Computed values

formula, space group, case, method, remark, result
intermetallic ZrTiFe2, P4/mmm, -, PBEsol, doubtful, mean magnitude of the group velocity on the Fermi surface 2.461 10⁵ m/s
In2SnPb, I-4m2, +1% uniaxial strain along [010], r2SCAN+rVV10, doubtful, mean magnitude of the group velocity on the Fermi surface 10.13 10⁵ m/s
gallium silicide Ga2Si, C2/m, -, LDA, doubtful, mean magnitude of the group velocity on the Fermi surface 12.31 10⁵ m/s
intermetallic Ta2MoZn, P4/mmm, -, r2SCAN, doubtful, mean magnitude of the group velocity on the Fermi surface 3.849 10⁵ m/s
intermetallic IrRu, Pmmn, -, r2SCAN+rVV10, doubtful, mean magnitude of the group velocity on the Fermi surface 6.124 10⁵ m/s
GaAg3, Pm-3m, -, PBEsol, doubtful, mean magnitude of the group velocity on the Fermi surface 11.46 10⁵ m/s
intermetallic Zr3Mg, Pmmm, -, r2SCAN, doubtful, mean magnitude of the group velocity on the Fermi surface 2.316 10⁵ m/s
intermetallic Ga2Al, P4/mmm, -, SOGGA, -, mean magnitude of the group velocity on the Fermi surface 10.89 10⁵ m/s; direction-averaged Drude plasma frequency 10.96 eV; intraband plasma frequency ω_p (E ∥ ab) 10.85 eV; Drude plasma energy ħω_p along the c axis 11.17 eV; directionally averaged resistivity–mean free path product 5.910 10⁻¹⁶ Ω m²; ρλ figure of merit for basal-plane transport 5.951 10⁻¹⁶ Ω m²
intermetallic CuPtAl2, Cmmm, -, vdW-DF, doubtful, mean magnitude of the group velocity on the Fermi surface 10.74 10⁵ m/s
intermetallic AgCu2, I4/mmm, -, HSE06, doubtful, mean magnitude of the group velocity on the Fermi surface 12.12 10⁵ m/s
CdNbNi2, P4/mmm, on the lattice of CdNbPt2, HSE06, doubtful, mean magnitude of the group velocity on the Fermi surface 4.612 10⁵ m/s
titanium telluride TiTe3, P4/mmm, -, MS-PBEl, doubtful, mean magnitude of the group velocity on the Fermi surface 8.181 10⁵ m/s
intermetallic LiIr, P-6m2, -, HSE06, doubtful, mean magnitude of the group velocity on the Fermi surface 6.719 10⁵ m/s
intermetallic Ba2CoGa, R3m, on the lattice of Ba2PtGa, HSE06, doubtful, mean magnitude of the group velocity on the Fermi surface 2.581 10⁵ m/s
intermetallic InGa, P4/mmm, -, LDA, doubtful, mean magnitude of the group velocity on the Fermi surface 15.16 10⁵ m/s
intermetallic ZrAu2Ga, Fm-3m, on the lattice of ZrCu2Ga, HISS+SOC, doubtful, mean magnitude of the group velocity on the Fermi surface 9.405 10⁵ m/s
intermetallic TiPtNiZn, I-4m2, "-2.25% uniaxial strain along [100], other dimensions held", MGGAC, -, mean magnitude of the group velocity on the Fermi surface 1.671 10⁵ m/s
intermetallic AuSn2In, P4/mmm, -, TPSS, doubtful, mean magnitude of the group velocity on the Fermi surface 11.44 10⁵ m/s
MgPt2In, P4/mmm, -, N12-SX, doubtful, mean magnitude of the group velocity on the Fermi surface 12.13 10⁵ m/s
indium gold arsenide InAuAs2, P2/m, -, BEEF-vdW, doubtful, mean magnitude of the group velocity on the Fermi surface 5.886 10⁵ m/s
intermetallic SrPb2Bi, P4/mmm, -, r2SCAN, -, mean magnitude of the group velocity on the Fermi surface 6.353 10⁵ m/s
intermetallic V2MoCu, Fm-3m, -, vdW-DF2, doubtful, mean magnitude of the group velocity on the Fermi surface 2.170 10⁵ m/s
intermetallic AuCuAg, P3m1, -, vdW-DF-cx, doubtful, mean magnitude of the group velocity on the Fermi surface 10.84 10⁵ m/s
AuCu3-type LaSn3, -, -, HSE06, -, mean magnitude of the group velocity on the Fermi surface 6.792 10⁵ m/s